DFT results

tetragonal SnS2 (I-42d) by PBE0 → theoretical band gap Eg 3.35 eV; vs experimental value: SnS2 (berndtite, P-3m1): band gap 2.1 eV